Relaxed structures from a DFT study of interstitial Fe near the interface of Si4O5N2 on Si(001)

They can include metastable forms and reference structures, such as a clean host or a free molecule. Learned potentials proposed many of the starting structures, and made any amorphous part.

A periodic cell (FeH6N22O54Si154, charge +2, net moment 4 μB), relaxed in r2SCAN:
237
Lattice="11.5491 0 0 0 11.5491 0 -0.5436 -0.5228 28.8671" pbc="T T T"
O 10.91 7.227 0.07
Fe 1.193 6.236 0.179
O 0.423 11.341 0.305
O 3.323 11.319 0.346
Si 10.323 11.407 0.479
Si 2.201 3.53 0.61
Si 9.303 3.816 0.579
O 5.191 6.024 0.625
Si 4.97 11.254 0.628
Si 4.718 7.561 0.701
Si 5.214 3.279 0.815
Si 9.459 7.423 0.985
Si 1.866 11.381 1.125
Si 2.484 7.672 1.285
Si 9.569 1.767 1.813
O 5.798 8.113 1.778
Si 9.589 9.563 1.947
Si 5.505 1.461 2.137
Si 5.516 5.21 2.054
Si 1.843 1.854 2.249
Si 1.82 5.45 2.214
Si 9.396 5.501 2.234
Si 5.622 9.684 2.29
Si 1.845 9.524 2.487
Si 7.599 1.721 3.274
Si 11.354 1.856 3.421
Si 7.42 5.606 3.445
Si 7.677 9.669 3.423
Si 11.377 5.535 3.515
Si 11.339 9.452 3.547
Si 3.72 1.734 3.632
Si 3.738 5.563 3.566
Si 3.773 9.574 3.763
Si 7.526 7.618 4.725
Si 7.622 -0.051 4.847
Si 7.519 3.645 4.756
Si 11.377 11.45 4.81
Si 11.373 3.668 4.915
Si 3.731 7.529 4.917
Si 11.37 7.501 4.856
Si 3.728 3.674 4.956
Si 3.688 -0.09 5.071
Si 5.696 -0.113 6.248
Si 9.502 -0.094 6.23
Si 5.673 3.667 6.246
Si 9.416 3.689 6.208
Si 1.758 7.533 6.213
Si 9.42 7.535 6.171
Si 5.676 7.56 6.215
Si 1.763 3.678 6.26
Si 1.7 11.43 6.26
Si 9.459 9.483 7.536
Si 1.748 1.773 7.631
Si 5.652 1.769 7.627
Si 9.471 1.792 7.616
Si 1.762 5.624 7.599
Si 5.668 5.626 7.575
Si 9.434 5.628 7.567
Si 1.731 9.476 7.556
Si 5.638 9.49 7.575
Si 3.699 1.75 8.942
Si 3.716 5.632 8.932
Si 11.371 5.632 8.944
Si 3.67 9.497 8.89
Si 7.555 9.493 8.934
Si 11.375 9.488 8.92
Si -0.16 1.778 8.98
Si 7.554 1.756 8.98
Si 7.55 5.631 8.972
Si -0.157 -0.162 10.328
Si 3.674 -0.168 10.304
Si 7.536 -0.161 10.346
Si -0.155 3.697 10.31
Si 3.699 3.679 10.276
Si 7.536 3.686 10.298
Si -0.158 7.587 10.285
Si 3.675 7.594 10.268
Si 7.543 7.583 10.297
Si 9.454 3.642 11.63
Si 5.61 3.685 11.646
Si 9.476 7.609 11.639
Si 5.596 7.661 11.626
Si 1.776 -0.171 11.703
Si 5.577 -0.162 11.683
Si 9.472 -0.157 11.696
Si 1.786 3.66 11.651
Si 1.761 7.562 11.666
Si 9.493 5.615 12.847
Si 5.541 5.695 12.859
Si 5.571 1.76 13.03
Si 1.766 5.591 12.969
Si 1.757 1.756 13.069
Si 9.455 1.758 13.064
Si 1.815 9.461 13.09
Si 5.622 9.522 13.124
Si 9.459 9.494 13.084
Si 7.527 5.773 14.052
Si -0.205 5.436 14.258
Si 3.698 5.675 14.323
Si 7.492 1.72 14.392
Si -0.143 9.418 14.408
Si -0.175 1.706 14.452
Si 3.68 1.811 14.451
Si 3.72 9.46 14.54
Si 7.565 9.625 14.523
Si 7.325 3.855 15.287
Si -0.118 7.362 15.531
Si 7.529 7.55 15.593
Si -0.176 -0.241 15.813
Si 3.738 -0.102 15.828
Si -0.257 3.611 15.839
Si 3.612 3.806 15.753
Si 3.733 7.477 15.882
Si 7.624 -0.018 16.064
Si 9.066 3.852 16.756
Si 5.623 4.445 16.807
Si 9.489 7.081 16.778
Si 1.683 6.879 16.942
Si 1.749 0.171 17.037
H 1.728 1.67 17.042
Si 5.776 6.799 16.95
Si 1.705 4.371 17.077
Si 5.581 -0.046 17.324
N 9.283 5.425 17.406
Si 9.685 -0.046 17.479
O 8.301 2.757 17.785
O 1.357 7.844 18.236
O 5.36 10.103 18.214
O 6.042 3.953 18.35
N 5.65 1.34 18.437
N 9.772 7.627 18.416
O 10.245 1.116 18.524
O 6.27 6.972 18.508
O 9.475 10.227 18.46
Si 6.899 2.597 18.616
O 1.984 3.704 18.555
Si 9.695 5.999 18.946
Si 1.841 -0.061 19.372
O 11.126 5.427 19.448
Si 9.383 8.93 19.423
N 3.557 -0.112 19.62
O 3.405 8.658 19.565
Si 4.42 9.929 19.556
Si 1.797 8.368 19.696
Si 4.537 1.312 19.799
Si 7.126 7.057 19.883
Si 10.864 1.321 20.031
N 1.042 1.481 19.956
Si 1.921 3.029 20.035
N 7.793 8.656 20.009
O 7.399 2.319 20.12
N 8.471 5.914 20.117
N 1.178 9.986 20.065
N 3.483 2.518 20.576
O 1.342 7.091 20.682
O 7.554 -0.308 20.794
Si 0.439 5.686 20.806
O 10.361 9.022 20.769
O 5.405 9.692 20.816
O 10.592 -0.004 20.908
O 10.135 2.506 20.874
H 6.138 6.831 20.939
O 1.317 4.283 20.976
Si 7.009 9.74 21.058
Si 7.042 1.174 21.237
Si -0.117 10.194 21.181
N 5.363 1.145 21.353
Si 8.995 5.628 21.718
N 10.733 5.845 22.014
H 2.89 0.524 22.098
Si 3.877 1.607 22.077
Si 9.242 2.663 22.241
O 8.608 4.146 22.232
O 7.998 1.634 22.457
O 8.088 6.671 22.575
O 7.314 9.267 22.596
O 0.517 10.38 22.678
Si 7.212 7.815 23.299
O 5.624 7.428 23.364
O 10.183 2.437 23.531
O 3.95 2.043 23.652
Si 10.947 6.166 23.685
H 1.166 4.655 23.763
O 10.805 7.76 23.995
Si 1.004 10.897 24.157
H 6.997 4.397 24.27
N 0.835 5.443 24.308
O 3.206 8.089 24.341
O 2.515 -0.079 24.374
O 9.657 5.552 24.479
O 0.06 0.563 24.649
Si 4.688 7.51 24.679
Si 3.581 1.032 24.908
Si 10.464 1.659 24.907
N 7.817 7.748 24.908
N 7.067 4.945 25.117
N 0.862 9.488 25.124
Si 8.335 6.078 25.258
Si 10.884 8.764 25.267
O 4.91 0.264 25.431
O 4.566 6.022 25.365
O 9.769 9.918 25.382
Si 2.178 8.508 25.542
O 9.19 0.921 25.583
N 5.361 8.608 25.827
O 10.942 2.807 25.944
Si 1.364 5.544 25.933
Si 7.044 8.822 26.03
N 7.267 10.54 26.033
O 3.021 1.944 26.129
Si 5.707 5.136 26.137
O 1.774 7.077 26.215
Si 8.895 11.011 26.219
O 2.47 4.467 26.41
O 10.82 7.879 26.627
Si 5.929 -0.089 26.654
O 2.938 9.372 26.667
N 5.099 3.658 26.778
N 8.801 6.096 26.901
Si 3.412 3.271 26.997
N 0.026 5.236 27.063
Si 4.437 9.097 27.172
O 6.493 1.285 27.31
Si -0.403 3.547 27.336
Si 10.369 6.493 27.297
O 6.257 6.015 27.406
O 7.448 8.353 27.546
O 9.263 10.995 27.809
Si 6.095 2.75 27.912
Si 7.593 6.767 27.929
N 5.098 10.526 27.885
O 0.739 2.742 28.142
O 4.337 7.874 28.218
O 9.942 3.606 28.381
O 7.465 3.434 28.45
N 3.204 2.986 28.721
H 1.385 7.224 28.663

A periodic cell (FeH6N22O54Si154, charge -1, net moment 1 μB), relaxed in r2SCAN:
237
Lattice="11.5491 0 0 0 11.5491 0 -0.5436 -0.5228 28.8671" pbc="T T T"
O 11.022 7.319 0.137
O 0.41 11.324 0.286
O 3.303 11.364 0.287
Si 10.315 11.403 0.497
Si 2.216 3.543 0.629
Si 9.297 3.862 0.573
Si 4.944 11.458 0.561
O 6.648 7.07 0.713
Si 5.358 8.042 0.734
Si 5.234 3.821 0.764
Si 9.558 7.443 0.959
Si 2.421 7.338 1.088
Si 1.859 11.306 1.101
O 4.111 7.047 1.203
Si 9.589 1.788 1.794
Si 5.527 1.744 1.957
Fe 5.508 5.758 2.032
Si 9.597 9.55 1.954
Si 1.78 5.386 2.131
Si 1.869 1.787 2.204
Si 9.367 5.54 2.241
Si 5.564 9.778 2.171
Si 1.874 9.314 2.277
Si 7.615 1.728 3.228
Si 5.616 3.985 3.154
Si 7.62 9.591 3.335
Si 11.387 1.852 3.393
Si 3.725 5.54 3.525
Si 11.376 5.517 3.47
Si 7.388 5.683 3.458
Si 11.407 9.42 3.477
Si 3.759 1.703 3.561
Si 3.757 9.46 3.632
Si 11.418 11.424 4.745
Si 7.561 3.654 4.76
Si 11.388 7.486 4.815
Si 7.551 7.623 4.763
Si 7.602 11.451 4.753
Si 3.747 3.627 4.937
Si 11.407 3.666 4.886
Si 3.729 7.477 4.892
Si 3.706 11.377 4.941
Si 9.507 11.425 6.142
Si 5.699 3.637 6.247
Si 9.474 3.679 6.207
Si 1.762 7.533 6.194
Si 5.671 7.544 6.206
Si 9.46 7.551 6.168
Si 1.739 11.422 6.194
Si 5.689 11.4 6.181
Si 1.768 3.676 6.255
Si 1.741 9.484 7.524
Si 9.485 9.495 7.52
Si 5.656 1.725 7.596
Si 1.765 1.752 7.594
Si 9.492 1.754 7.567
Si 1.769 5.627 7.586
Si 5.673 5.606 7.567
Si 9.462 5.629 7.553
Si 5.641 9.478 7.551
Si -0.146 1.747 8.949
Si 3.707 1.734 8.919
Si 7.57 1.727 8.941
Si -0.164 5.635 8.941
Si 3.72 5.628 8.923
Si -0.154 9.501 8.91
Si 3.673 9.495 8.871
Si 7.566 9.488 8.908
Si 7.566 5.62 8.952
Si -0.144 -0.165 10.334
Si 3.676 -0.176 10.294
Si 7.548 -0.174 10.332
Si -0.148 3.678 10.282
Si 3.705 3.665 10.257
Si 7.546 3.663 10.267
Si -0.147 7.596 10.277
Si 3.679 7.595 10.256
Si 7.555 7.578 10.279
Si 1.79 3.65 11.636
Si 9.46 3.633 11.611
Si 5.619 3.677 11.625
Si 9.485 7.611 11.631
Si 5.603 7.659 11.61
Si 1.787 -0.174 11.707
Si 5.583 -0.165 11.668
Si 9.479 -0.161 11.694
Si 1.768 7.564 11.662
Si 9.497 5.609 12.834
Si 5.552 5.69 12.844
Si 5.575 1.756 13.022
Si 1.767 5.584 12.961
Si 1.76 1.756 13.072
Si 9.456 1.758 13.063
Si 1.817 9.46 13.096
Si 5.628 9.521 13.118
Si 9.464 9.492 13.088
Si 7.531 5.772 14.039
Si -0.204 5.44 14.252
Si 3.705 5.671 14.309
Si 7.489 1.725 14.389
Si 3.687 1.813 14.449
Si -0.141 9.42 14.415
Si -0.175 1.711 14.451
Si 3.725 9.46 14.538
Si 7.566 9.627 14.523
Si 7.331 3.86 15.29
Si -0.123 7.362 15.54
Si 7.534 7.547 15.589
Si -0.183 -0.233 15.823
Si 3.739 -0.101 15.832
Si -0.265 3.618 15.844
Si 3.614 3.811 15.756
Si 3.737 7.472 15.876
Si 7.618 -0.012 16.071
Si 9.062 3.862 16.76
Si 5.624 4.452 16.803
Si 9.483 7.085 16.785
Si 5.781 6.804 16.949
Si 1.688 6.883 16.939
Si 1.748 0.18 17.04
H 1.738 1.679 17.05
Si 1.701 4.377 17.073
Si 5.575 -0.041 17.335
N 9.27 5.432 17.424
Si 9.675 -0.032 17.486
O 8.293 2.766 17.793
O 1.377 7.851 18.239
O 5.353 10.117 18.244
N 5.638 1.351 18.448
O 6.034 3.963 18.354
N 9.752 7.639 18.427
O 10.228 1.132 18.539
O 6.271 6.992 18.509
O 9.464 10.241 18.471
Si 6.89 2.607 18.62
O 1.968 3.717 18.561
Si 9.67 6.011 18.962
Si 1.83 -0.046 19.377
Si 9.367 8.943 19.433
O 11.104 5.444 19.466
N 3.546 -0.097 19.638
O 3.401 8.675 19.603
Si 4.418 9.946 19.589
Si 1.789 8.381 19.706
Si 4.524 1.33 19.81
Si 7.11 7.077 19.898
Si 10.844 1.337 20.048
N 1.024 1.496 19.966
Si 1.901 3.048 20.042
N 7.779 8.678 20.028
O 7.389 2.333 20.126
N 8.449 5.931 20.134
N 1.163 9.998 20.061
N 3.463 2.536 20.58
O 1.323 7.107 20.689
O 7.539 -0.285 20.814
Si 0.407 5.707 20.83
O 10.353 9.033 20.772
O 5.404 9.716 20.85
O 10.569 0.001 20.904
O 10.123 2.514 20.91
H 6.109 6.849 20.939
O 1.297 4.304 20.982
Si 7.013 9.757 21.101
Si -0.128 10.208 21.187
Si 7.029 1.198 21.252
N 5.349 1.178 21.363
Si 8.971 5.667 21.747
N 10.704 5.874 22.029
H 2.889 0.529 22.096
Si 3.855 1.63 22.088
O 8.588 4.174 22.242
Si 9.228 2.693 22.281
O 7.976 1.666 22.473
O 8.079 6.735 22.572
O 7.352 9.307 22.631
O 0.518 10.421 22.664
O 5.629 7.518 23.34
Si 7.228 7.857 23.366
O 3.895 2.086 23.65
O 10.144 2.469 23.581
H 1.268 4.858 23.68
Si 10.903 6.21 23.715
O 10.731 7.812 23.973
H 7.162 4.397 24.218
Si 0.968 10.919 24.171
N 0.818 5.534 24.283
O 3.178 8.126 24.295
O 2.479 -0.041 24.372
O 9.624 5.603 24.516
O 0.014 0.579 24.644
Si 4.665 7.554 24.644
Si 3.551 1.064 24.918
Si 10.432 1.681 24.963
N 7.789 7.761 24.982
N 7.099 4.947 25.061
N 0.817 9.495 25.095
O 4.558 6.025 25.221
Si 10.84 8.766 25.288
O 4.917 0.317 25.372
Si 8.332 6.094 25.395
O 9.744 9.939 25.396
Si 2.147 8.53 25.507
O 9.144 0.923 25.592
N 5.31 8.653 25.8
Si 1.312 5.586 25.936
O 10.919 2.786 26.017
Si 5.692 5.131 26.007
O 2.991 1.949 26.15
Si 6.987 8.801 26.126
N 7.237 10.538 26.078
O 1.789 7.112 26.206
Si 8.864 11.011 26.245
O 2.446 4.484 26.28
Si 5.912 -0.03 26.632
O 10.805 7.873 26.625
O 2.889 9.471 26.58
N 5.069 3.671 26.674
Si 3.376 3.333 26.954
N -0.023 5.265 26.976
N 8.772 6.144 27.03
Si 4.374 9.203 27.116
O 6.238 6.021 27.224
O 6.428 1.345 27.314
Si -0.391 3.633 27.365
Si 10.391 6.498 27.405
O 7.275 8.326 27.658
N 5.037 10.622 27.825
O 9.243 10.998 27.826
Si 6.077 2.844 27.883
Si 7.433 6.72 28.139
O 0.757 2.824 28.159
O 4.244 8.019 28.188
O 7.508 3.433 28.37
O 9.97 3.655 28.429
H 1.635 6.975 28.517
N 3.193 3.182 28.686

A periodic cell (FeH6N22O54Si154, charge -3, net moment 1 μB), relaxed in r2SCAN:
237
Lattice="11.5491 0 0 0 11.5491 0 -0.5436 -0.5228 28.8671" pbc="T T T"
O 11.036 7.327 0.131
O 0.416 11.324 0.28
O 3.304 11.357 0.275
Si 10.321 11.405 0.508
Si 2.229 3.554 0.642
Si 9.297 3.872 0.577
O 6.717 7.228 0.615
Si 4.945 11.467 0.567
Si 5.355 8.081 0.71
Si 5.245 3.811 0.78
Si 9.572 7.446 0.96
Si 2.436 7.337 1.089
Si 1.865 11.307 1.104
O 4.123 7.073 1.155
Si 9.592 1.789 1.8
Si 5.535 1.742 1.968
Si 9.604 9.547 1.964
Si 1.795 5.385 2.148
Fe 5.488 5.733 2.061
Si 1.879 1.788 2.207
Si 9.387 5.543 2.25
Si 5.56 9.781 2.182
Si 1.879 9.312 2.278
Si 7.618 1.711 3.235
Si 5.62 3.963 3.168
Si 7.62 9.568 3.341
Si 11.393 1.847 3.398
Si 7.397 5.65 3.438
Si 11.39 5.514 3.468
Si 11.415 9.415 3.486
Si 3.764 1.711 3.576
Si 3.711 5.481 3.56
Si 3.755 9.449 3.645
Si 7.571 3.637 4.754
Si 11.393 7.476 4.822
Si 7.559 7.586 4.756
Si 7.614 11.431 4.756
Si 11.424 11.417 4.755
Si 11.403 3.661 4.896
Si 3.727 7.448 4.888
Si 3.704 11.372 4.946
Si 3.693 3.614 4.98
Si 5.69 3.625 6.228
Si 9.469 3.66 6.218
Si 1.767 7.52 6.2
Si 5.673 7.525 6.197
Si 9.461 7.537 6.171
Si 1.742 11.407 6.208
Si 5.693 11.387 6.181
Si 9.512 11.407 6.152
Si 1.741 3.635 6.297
Si 1.74 9.467 7.534
Si 5.643 9.461 7.544
Si 9.491 9.477 7.526
Si 1.743 1.721 7.627
Si 5.652 1.717 7.59
Si 9.493 1.737 7.576
Si 1.761 5.609 7.59
Si 5.671 5.587 7.558
Si 9.465 5.613 7.555
Si 3.704 1.717 8.924
Si 7.565 1.713 8.94
Si 3.72 5.611 8.921
Si 7.563 5.607 8.949
Si -0.153 9.487 8.924
Si 3.677 9.48 8.875
Si 7.566 9.474 8.906
Si -0.161 1.717 8.977
Si -0.166 5.623 8.95
Si 3.702 3.65 10.259
Si 7.542 3.649 10.267
Si -0.152 3.663 10.29
Si -0.148 7.58 10.287
Si 3.679 7.577 10.258
Si 7.553 7.564 10.279
Si 3.674 11.358 10.3
Si 7.544 11.359 10.335
Si -0.155 -0.187 10.359
Si 1.789 3.637 11.636
Si 9.455 3.622 11.614
Si 5.617 3.666 11.622
Si 5.602 7.647 11.607
Si 9.48 7.6 11.634
Si 1.785 -0.188 11.714
Si 5.58 -0.18 11.672
Si 9.467 -0.179 11.709
Si 1.771 7.551 11.661
Si 9.493 5.599 12.837
Si 5.551 5.678 12.842
Si 5.569 1.746 13.02
Si 1.764 5.574 12.961
Si 1.76 1.746 13.076
Si 9.449 1.747 13.069
Si 1.816 9.445 13.097
Si 5.622 9.507 13.122
Si 9.453 9.477 13.102
Si 7.525 5.762 14.044
Si -0.203 5.436 14.255
Si 3.703 5.663 14.311
Si 7.482 1.72 14.396
Si -0.143 9.411 14.421
Si -0.18 1.709 14.457
Si 3.687 1.809 14.453
Si 3.718 9.45 14.544
Si 7.557 9.613 14.538
Si 7.321 3.855 15.298
Si -0.129 7.354 15.545
Si 7.518 7.532 15.594
Si -0.193 -0.238 15.824
Si 3.737 -0.107 15.832
Si -0.265 3.62 15.845
Si 3.612 3.803 15.76
Si 3.726 7.463 15.88
Si 7.619 -0.024 16.07
Si 9.061 3.859 16.756
Si 5.619 4.449 16.806
Si 9.474 7.087 16.777
Si 5.77 6.791 16.947
Si 1.68 6.872 16.933
Si 1.742 0.181 17.034
H 1.725 1.678 17.066
Si 1.695 4.384 17.06
Si 5.577 -0.046 17.329
N 9.264 5.43 17.425
Si 9.67 -0.03 17.482
O 8.294 2.77 17.806
O 1.373 7.854 18.237
O 5.353 10.117 18.252
O 6.025 3.958 18.366
N 9.748 7.638 18.428
O 10.222 1.133 18.548
N 5.641 1.345 18.452
O 6.264 6.991 18.513
O 9.469 10.249 18.484
Si 6.888 2.608 18.62
O 1.959 3.721 18.559
Si 9.667 6.011 18.956
Si 1.826 -0.046 19.367
Si 9.367 8.943 19.43
O 11.098 5.442 19.471
N 3.542 -0.097 19.644
O 3.398 8.676 19.614
Si 4.415 9.947 19.59
Si 1.785 8.381 19.698
Si 4.522 1.329 19.805
Si 7.109 7.078 19.892
Si 10.842 1.337 20.049
N 1.021 1.497 19.969
Si 1.897 3.051 20.033
N 7.778 8.68 20.027
O 7.383 2.338 20.131
N 8.449 5.933 20.134
N 1.159 9.998 20.057
N 3.461 2.538 20.574
O 1.321 7.109 20.69
O 7.536 -0.281 20.814
Si 0.404 5.708 20.829
O 10.351 9.034 20.775
O 10.568 0.003 20.913
O 10.123 2.514 20.918
H 6.115 6.852 20.941
O 5.402 9.718 20.853
O 1.297 4.305 20.984
Si 7.011 9.759 21.096
Si -0.128 10.209 21.183
Si 7.024 1.202 21.251
N 5.344 1.179 21.364
Si 8.972 5.672 21.744
N 10.704 5.878 22.031
H 2.882 0.534 22.093
Si 3.848 1.634 22.081
O 8.585 4.178 22.24
Si 9.224 2.697 22.284
O 7.971 1.67 22.474
O 8.079 6.741 22.564
O 7.355 9.314 22.626
O 0.527 10.424 22.657
O 5.629 7.528 23.329
Si 7.229 7.863 23.36
O 3.889 2.101 23.639
O 10.136 2.481 23.587
H 1.272 4.878 23.681
Si 10.9 6.22 23.717
O 10.728 7.824 23.966
H 7.176 4.403 24.21
Si 0.971 10.927 24.163
N 0.819 5.551 24.285
O 3.181 8.135 24.282
O 2.478 -0.025 24.365
O 9.62 5.615 24.512
O 0.013 0.588 24.625
Si 4.67 7.566 24.639
Si 3.551 1.081 24.914
Si 10.441 1.693 24.968
N 7.1 4.96 25.047
N 7.793 7.775 24.97
N 0.818 9.503 25.085
O 4.56 6.035 25.205
Si 10.84 8.775 25.285
O 4.918 0.333 25.356
Si 8.329 6.107 25.403
O 9.749 9.953 25.395
Si 2.153 8.543 25.497
O 9.161 0.935 25.605
N 5.315 8.674 25.784
Si 1.315 5.6 25.942
O 10.95 2.795 26.011
Si 5.696 5.145 26.001
O 2.993 1.971 26.139
Si 6.994 8.823 26.109
N 7.242 10.561 26.054
O 1.799 7.127 26.201
O 2.45 4.499 26.279
Si 8.868 11.022 26.254
O 2.898 9.509 26.542
Si 5.919 -0.007 26.62
O 10.815 7.879 26.616
N 5.073 3.691 26.675
Si 3.382 3.349 26.964
N -0.023 5.275 26.971
N 8.772 6.165 27.031
Si 4.377 9.238 27.099
O 6.253 6.064 27.183
O 6.452 1.37 27.273
Si -0.382 3.642 27.37
Si 10.388 6.508 27.404
O 7.309 8.37 27.632
N 5.04 10.652 27.813
O 9.243 10.996 27.83
Si 6.076 2.849 27.892
O 0.765 2.841 28.166
Si 7.414 6.771 28.161
O 4.224 8.063 28.166
O 7.511 3.444 28.368
O 9.962 3.646 28.409
H 1.608 6.969 28.526
N 3.2 3.181 28.682

A periodic cell (FeH6N22O54Si154, charge -2, net moment 4 μB), relaxed in r2SCAN:
237
Lattice="11.5491 0 0 0 11.5491 0 -0.5436 -0.5228 28.8671" pbc="T T T"
O 11.021 7.32 0.134
O 0.41 11.325 0.273
O 3.298 11.361 0.265
Si 10.316 11.402 0.501
Si 2.232 3.549 0.637
Si 9.303 3.855 0.566
O 6.655 7.217 0.645
Si 4.937 11.482 0.555
Si 5.258 3.729 0.748
Si 5.315 8.133 0.711
Si 9.559 7.446 0.961
Si 2.421 7.353 1.086
Si 1.859 11.31 1.094
O 4.105 7.102 1.166
Si 9.584 1.781 1.796
Fe 5.74 5.794 1.84
Si 5.522 1.73 1.99
Si 9.6 9.549 1.959
Si 1.814 5.388 2.138
Si 1.87 1.788 2.202
Si 9.409 5.529 2.233
Si 5.557 9.816 2.184
Si 1.868 9.321 2.278
Si 5.601 4.035 3.112
Si 7.613 1.707 3.233
Si 7.62 9.574 3.333
Si 11.386 1.841 3.395
Si 11.408 5.501 3.477
Si 7.493 5.622 3.534
Si 11.408 9.412 3.486
Si 3.746 1.714 3.581
Si 3.712 5.488 3.582
Si 3.75 9.46 3.636
Si 7.559 3.602 4.79
Si 11.398 7.472 4.821
Si 7.566 7.61 4.772
Si 7.609 11.43 4.76
Si 11.418 11.412 4.756
Si 11.397 3.646 4.902
Si 3.742 7.464 4.887
Si 3.686 3.614 4.99
Si 3.699 11.374 4.952
Si 5.675 3.622 6.248
Si 9.465 3.648 6.232
Si 1.775 7.51 6.196
Si 5.679 7.525 6.209
Si 9.471 7.533 6.18
Si 1.735 11.402 6.21
Si 5.688 11.385 6.185
Si 9.509 11.404 6.156
Si 1.736 3.63 6.305
Si 1.743 9.459 7.531
Si 9.491 9.475 7.529
Si 1.743 1.713 7.631
Si 5.647 1.709 7.599
Si 9.491 1.726 7.588
Si 1.762 5.604 7.595
Si 5.668 5.586 7.568
Si 9.463 5.606 7.56
Si 5.643 9.463 7.551
Si 3.701 1.714 8.932
Si 7.562 1.711 8.947
Si 3.717 5.61 8.93
Si -0.15 9.481 8.922
Si 3.676 9.476 8.878
Si 7.567 9.472 8.912
Si -0.16 1.714 8.983
Si -0.167 5.619 8.955
Si 7.562 5.606 8.956
Si 3.7 3.648 10.265
Si 7.54 3.648 10.272
Si -0.152 3.661 10.295
Si -0.15 7.578 10.29
Si 3.675 7.576 10.264
Si 7.551 7.564 10.284
Si 3.674 11.353 10.305
Si 7.541 11.358 10.34
Si -0.154 11.356 10.359
Si 1.787 3.636 11.642
Si 9.454 3.621 11.617
Si 5.615 3.665 11.628
Si 5.599 7.647 11.612
Si 9.478 7.6 11.636
Si 1.784 -0.189 11.717
Si 5.579 -0.181 11.677
Si 9.467 -0.177 11.709
Si 1.767 7.551 11.665
Si 9.49 5.599 12.838
Si 5.547 5.678 12.846
Si 5.569 1.744 13.025
Si 1.763 5.573 12.964
Si 1.758 1.744 13.079
Si 9.448 1.747 13.071
Si 1.813 9.445 13.101
Si 5.622 9.507 13.125
Si 9.452 9.478 13.101
Si 7.523 5.763 14.045
Si -0.208 5.435 14.256
Si 3.701 5.664 14.314
Si 7.481 1.72 14.397
Si -0.145 9.412 14.421
Si -0.181 1.706 14.457
Si 3.685 1.807 14.455
Si 3.717 9.451 14.545
Si 7.557 9.616 14.538
Si 7.32 3.854 15.299
Si -0.13 7.356 15.544
Si 7.52 7.535 15.596
Si -0.192 -0.238 15.826
Si 3.736 -0.107 15.835
Si -0.269 3.616 15.845
Si 3.609 3.804 15.76
Si 3.727 7.465 15.881
Si 7.616 -0.023 16.073
Si 9.058 3.859 16.759
Si 5.615 4.449 16.808
Si 9.475 7.084 16.78
Si 1.68 6.875 16.937
Si 1.742 0.181 17.037
Si 5.77 6.794 16.952
H 1.727 1.679 17.062
Si 1.693 4.379 17.066
Si 5.575 -0.046 17.333
N 9.264 5.429 17.427
Si 9.67 -0.031 17.484
O 8.292 2.768 17.804
O 1.372 7.849 18.241
O 5.353 10.116 18.253
O 6.025 3.959 18.364
N 9.748 7.638 18.427
O 10.223 1.133 18.544
N 5.64 1.346 18.452
O 6.261 6.99 18.516
O 9.466 10.247 18.481
Si 6.887 2.607 18.622
O 1.958 3.721 18.561
Si 9.667 6.011 18.959
Si 1.826 -0.046 19.37
Si 9.366 8.943 19.43
O 11.099 5.442 19.47
N 3.542 -0.098 19.644
O 3.397 8.675 19.612
Si 4.414 9.947 19.591
Si 1.785 8.381 19.702
Si 4.522 1.328 19.806
Si 7.108 7.078 19.896
Si 10.841 1.337 20.047
N 1.02 1.497 19.97
Si 1.896 3.049 20.037
N 7.777 8.68 20.026
O 7.384 2.339 20.131
N 8.448 5.933 20.135
N 1.158 9.998 20.057
N 3.461 2.538 20.574
O 1.321 7.108 20.692
O 7.535 -0.281 20.813
Si 0.406 5.707 20.828
O 10.349 9.033 20.774
O 10.565 0.003 20.908
O 10.121 2.515 20.915
H 6.115 6.852 20.945
O 5.4 9.717 20.855
O 1.298 4.305 20.985
Si 7.01 9.76 21.095
Si -0.131 10.21 21.18
Si 7.024 1.202 21.252
N 5.344 1.179 21.365
Si 8.973 5.669 21.744
N 10.705 5.876 22.031
H 2.884 0.536 22.095
Si 3.849 1.637 22.08
O 8.585 4.177 22.243
Si 9.224 2.695 22.281
O 7.972 1.668 22.475
O 8.082 6.736 22.572
O 7.354 9.313 22.626
O 0.522 10.426 22.655
O 5.63 7.523 23.33
Si 7.23 7.863 23.355
O 3.886 2.105 23.639
O 10.137 2.48 23.584
H 1.309 4.917 23.669
Si 10.904 6.217 23.714
O 10.722 7.82 23.97
H 7.168 4.411 24.213
Si 0.968 10.928 24.158
N 0.823 5.553 24.287
O 3.179 8.132 24.279
O 2.475 -0.024 24.364
O 9.628 5.609 24.518
O 0.012 0.587 24.63
Si 4.668 7.569 24.635
Si 3.548 1.082 24.907
Si 10.441 1.694 24.963
N 7.79 7.773 24.97
N 7.103 4.961 25.056
N 0.815 9.502 25.08
O 4.563 6.042 25.216
O 4.917 0.334 25.349
Si 10.84 8.775 25.283
Si 8.335 6.109 25.392
O 9.747 9.951 25.394
Si 2.15 8.546 25.491
O 9.16 0.938 25.606
N 5.313 8.679 25.78
Si 1.319 5.606 25.941
O 10.95 2.796 26.008
Si 5.698 5.149 26.002
N 7.243 10.557 26.05
O 2.996 1.969 26.14
Si 6.992 8.824 26.104
O 1.803 7.133 26.208
Si 8.868 11.023 26.247
O 2.454 4.506 26.287
O 2.894 9.524 26.528
Si 5.922 -0.008 26.605
O 10.814 7.886 26.622
N 5.077 3.689 26.669
Si 3.384 3.349 26.955
N -0.021 5.28 26.97
N 8.772 6.17 27.025
Si 4.37 9.256 27.084
O 6.474 1.367 27.249
O 6.245 6.046 27.212
Si -0.379 3.645 27.361
Si 10.392 6.512 27.401
O 7.292 8.364 27.634
N 5.038 10.665 27.807
O 9.235 10.994 27.828
Si 6.094 2.842 27.856
Si 7.429 6.766 28.134
O 0.772 2.851 28.161
O 4.208 8.081 28.155
O 7.513 3.445 28.362
O 9.968 3.645 28.406
H 1.584 6.969 28.522
N 3.207 3.179 28.682
